DFT results

Si₂N₂O (amorphous), one H2O molecule | transition-state theory on PBE0-D3(BJ) on r2SCAN+rVV10 geometries (remark: not checked against measurements; a learned potential made the glass; may hold only below about 10^2 Pa; for the intact gas, which may also react with the glass; uncertain by an order of magnitude or more; a real film may be far more permeable; in some cells the gas reacts beyond the saddle) | dilute-gas permeability at 25 °C (log10 of the value in mol/(m s Pa), median of 5 cells) -62.8
SiBCN (amorphous, 8 at% H, model formula Si₂₈B₂₄N₅₄C₈H₁₀), one Ar atom | transition-state theory on PBE0-D3(BJ) on r2SCAN+rVV10 geometries (remark: not checked against measurements; the glass is a bond-switching model; uncertain by an order of magnitude or more; a real film may be far more permeable) | dilute-gas permeability at 200 °C (log10 of the value in mol/(m s Pa), median of 5 cells) -29.8 | dilute-gas permeability at 400 °C (log10 of the value in mol/(m s Pa), median of 5 cells) -25.2
porous organosilicate glass (SiCOH) with two methyl groups to three Si (modelled as Si27C18O45H54), one HF molecule, at one cell's bottleneck, centred 2.56 Å from the nearest atom of the undisturbed glass, closest contact H to H 1.92 Å | transition-state theory on r2SCAN+rVV10 (remark: not checked against measurements; the glass is a bond-switching model; a lower path may be missing; uncertain by an order of magnitude or more; a real film may be far more permeable) | base-10 logarithm of the gas permeability of that cell in mol/(m·s·Pa) at 200 °C in the dilute limit -11.7 | base-10 logarithm of the gas permeability of that cell in mol/(m·s·Pa) at 400 °C in the dilute limit -12.1
hydrogenated amorphous silicon nitride (SiN:H) with 20% H (modelled as Si44N62H26), one CO molecule | transition-state theory on r2SCAN on r2SCAN+rVV10 geometries (remark: not checked against measurements; the glass is a bond-switching model; for the intact gas, which may also react with the glass; uncertain by an order of magnitude or more; a real film may be far more permeable; in some cells what the saddle joins is unconfirmed, or the gas reacts beyond the saddle) | dilute-gas permeability at 25 °C (log10 of the value in mol/(m s Pa), median of 5 cells) -66.4 | dilute-gas permeability at 200 °C (log10 of the value in mol/(m s Pa), median of 5 cells) -47.8 | dilute-gas permeability at 400 °C (log10 of the value in mol/(m s Pa), median of 5 cells) -38.3
Al₂O₃ (amorphous), one H2O molecule, diffusion bottleneck in a single cell, its center 1.7 Å from the closest atom of the guest-free glass, closest contact d(H–O) = 1.87 Å | transition-state theory on r2SCAN+rVV10 (remark: not checked against measurements; a learned potential made the glass; may hold only below about 10^-6 Pa; for the intact gas, which may also react with the glass; the gas reacts beyond the saddle; a lower path may be missing; uncertain by an order of magnitude or more; a real film may be far more permeable) | base-10 logarithm of the gas permeability of that cell in mol/(m·s·Pa) at 25 °C in the dilute limit -51.8
amorphous SiO2, one Ne atom, at one cell's bottleneck, in a ring of 9 Si and 9 O atoms, centred 2.62 Å from the nearest atom of the undisturbed glass, closest contact Ne to O 2.69 Å | transition-state theory on r2SCAN+rVV10 (remark: not checked against measurements; a learned potential made the glass; uncertain by an order of magnitude or more) | base-10 logarithm of the gas permeability of that cell in mol/(m·s·Pa) at 25 °C in the dilute limit -12.4 | base-10 logarithm of the gas permeability of that cell in mol/(m·s·Pa) at 200 °C in the dilute limit -12.7 | base-10 logarithm of the gas permeability of that cell in mol/(m·s·Pa) at 400 °C in the dilute limit -12.8 | base-10 logarithm of the gas permeability of that cell in mol/(m·s·Pa) at 900 °C in the dilute limit -12.8
borophosphosilicate glass (Si₂₈B₆P₄O₇₅, B:P:Si = 3:2:14), one H2 molecule | transition-state theory on r2SCAN on r2SCAN+rVV10 geometries (remark: not checked against measurements; the glass is a bond-switching model; uncertain by an order of magnitude or more; a real film may be far more permeable; in some cells one of the path's saddles is unconfirmed, so the barrier may be too low) | dilute-gas permeability at 25 °C (log10 of the value in mol/(m s Pa), median of 5 cells) -19.7 | dilute-gas permeability at 200 °C (log10 of the value in mol/(m s Pa), median of 5 cells) -17.1 | dilute-gas permeability at 400 °C (log10 of the value in mol/(m s Pa), median of 5 cells) -15.7 | dilute-gas permeability at 900 °C (log10 of the value in mol/(m s Pa), median of 5 cells) -14.3
hydrogenated amorphous carbon (a-C:H) with 36% H (modelled as C96H54), one NO molecule | transition-state theory on PBE0-D3(BJ) on r2SCAN+rVV10 geometries (remark: not checked against measurements; the glass is a bond-switching model; the search can miss sites where the gas takes an electron or reacts; may hold only below about 10^5 Pa; uncertain by an order of magnitude or more; a real film may be far more permeable; in some cells a lower path may be missing, or the barrier is only a lower bound for its path, or the gas reacts beyond the saddle) | dilute-gas permeability at 25 °C (log10 of the value in mol/(m s Pa), median of 5 cells) -39.8
SiCO glass without hydrogen (carbon content 9 at.%, represented by Si₄₂C₁₀O₆₄), one HF molecule | transition-state theory on r2SCAN on r2SCAN+rVV10 geometries (remark: not checked against measurements; the glass is a bond-switching model; may hold only below about 10^3 Pa; for the intact gas, which may also react with the glass; uncertain by an order of magnitude or more; a real film may be far more permeable; in some cells a lower path may be missing, or one of the path's saddles is unconfirmed, so the barrier may be too low) | dilute-gas permeability at 25 °C (log10 of the value in mol/(m s Pa), median of 5 cells) -14.8
hybrid organosilica glass (SiCOH) with CH₂ substituted for one in four bridging oxygens (simulation cell Si₃₂C₁₆O₄₈H₃₂), one Kr atom | transition-state theory on PBE0-D3(BJ) on r2SCAN+rVV10 geometries (remark: not checked against measurements; the glass is a bond-switching model; may hold only below about 10^5 Pa; uncertain by an order of magnitude or more; a real film may be far more permeable) | dilute-gas permeability at 25 °C (log10 of the value in mol/(m s Pa), median of 5 cells) -29.9
hydrogenated amorphous silicon carbide (SiC:H) with 42% H (modelled as Si40C44H60), one H2O molecule, at one cell's bottleneck, in a ring of 9 Si and 9 C atoms, centred 1.53 Å from the nearest atom of the undisturbed glass, closest contact H to H 1.79 Å | transition-state theory on r2SCAN+rVV10 (remark: not checked against measurements; the glass is a bond-switching model; may hold only below about 10^5 Pa; uncertain by an order of magnitude or more; a real film may be far more permeable) | base-10 logarithm of the gas permeability of that cell in mol/(m·s·Pa) at 25 °C in the dilute limit -33.1
amorphous phosphosilicate with a 1:8 phosphorus-to-silicon atom ratio (represented by Si₃₂P₄O₇₄), one HF molecule, diffusion bottleneck of a single cell, in an Si8P1O9 ring, centered 2.24 Å from the closest atom of the guest-free glass, closest contact d(H–O) = 1.51 Å | transition-state theory on r2SCAN+rVV10 (remark: not checked against measurements; the glass is a bond-switching model; uncertain by an order of magnitude or more; a real film may be far more permeable) | base-10 logarithm of the gas permeability of that cell in mol/(m·s·Pa) at 200 °C in the dilute limit -15.9 | base-10 logarithm of the gas permeability of that cell in mol/(m·s·Pa) at 400 °C in the dilute limit -15.7 | base-10 logarithm of the gas permeability of that cell in mol/(m·s·Pa) at 900 °C in the dilute limit -15.4